DFT results

| Compound | System | Functional | Remark | Energy relative to the wurtzite phase [meV per formula unit] |
|---|---|---|---|---|
| neodymium-doped GaN, hexagonal BN-like polymorph with planarity enforced, 25% cation-site doping | fully relaxed Ga36Nd12N48 supercell, one special quasi-random structure | DFT-PBEsol | not checked against measurements | 333.9 |
| Zn-Ge co-doped h-BN-like GaN (12.5% Zn, 12.5% Ge of cation sites), constrained to be planar | fully relaxed Ga36Zn6Ge6N48 supercell, one special quasi-random structure | DFT-r2SCAN | not checked against measurements | 457.8 |
| rock salt AlN with Li on 4.17% of the cation sites and Ta on 4.17% of the cation sites | stress-free, one quasi-random Al44Li2Ta2N48 cell | DFT-r2SCAN | the same calculation in r2SCAN+rVV10 missed its lab check | 281.6 |
| zinc blende AlN co-doped with 25% Be and 25% Ge on the cation sites | fully relaxed Al24Be12Ge12N48 supercell, one special quasi-random structure | DFT (LDA) | not checked against measurements | 14.7 |
| rs-GaN with 8.33 cation% Zn and 8.33 cation% Sn | fully relaxed Ga40Zn4Sn4N48 supercell, one special quasi-random structure | HSE06 on r²SCAN+rVV10 geometries | the same calculation in r2SCAN+rVV10 missed its lab check | 849.0 |
| rs-Al0.67Sc0.33N with 2.08 cation% Ca and 2.08 cation% Ti | fully relaxed Al30Sc16TiCaN48 supercell, one special quasi-random structure | DFT-PBEsol | the same calculation in r2SCAN+rVV10 missed its lab check | 30.7 |
| Zn-Ge co-doped h-BN-like GaN (8.33% Zn, 8.33% Ge of cation sites), constrained to be planar | fully relaxed Ga40Zn4Ge4N48 supercell, one special quasi-random structure | DFT-PBEsol | not checked against measurements | 431.2 |
| zinc blende AlN with Zn on 8.33% of the cation sites and Ge on 8.33% of the cation sites | stress-free, one quasi-random Al40Zn4Ge4N48 cell | r²SCAN+rVV10 | not checked against measurements | 15.3 |
| rocksalt-structured ZnO with substitutional Mn at a cation fraction of 8.33% | fully relaxed Zn44Mn4O48 supercell, one special quasi-random structure | HSE06 on r²SCAN+rVV10 geometries | the same calculation in r2SCAN+rVV10 missed its lab check; a structure has almost no gap, so the k-mesh may be too coarse | 242.8 |
| Li-Hf co-doped h-BN-like AlN (2.08% Li, 4.17% Hf of cation sites), constrained to be planar | fully relaxed Al45Hf2LiN48 supercell, one special quasi-random structure | DFT-r2SCAN | not checked against measurements | 185.8 |
| rock salt AlN with Be on 4.17% of the cation sites and Ge on 4.17% of the cation sites | stress-free, one quasi-random Al44Be2Ge2N48 cell | DFT-r2SCAN | the same calculation in r2SCAN+rVV10 missed its lab check | 399.6 |
| rock salt phase of Al0.75Sc0.25N with compensating vacancies on 2.08% of the cation sites and compensating nitrogen vacancies on 2.08% of the N sites | fully relaxed Al35Sc12N47 supercell, one special quasi-random structure | DFT-PBEsol | the same calculation in r2SCAN+rVV10 missed its lab check | 41.7 |